DFT results

formula, symmetry, case, theory, root-mean-square displacement of Ge along one axis at 298 K by r2SCAN [Å]
GeS2, P63mc, element: Ge, "r²SCAN+rVV10, harmonic", 0.102